Simulation summary

We ran r2SCAN meta-GGA on Ti2VFe3 (space group P4/mmm, #123) and found that its lightness (L*) is 75, its CIELAB a* is 2, its b* is 1 and its CIELAB chroma C* is 2.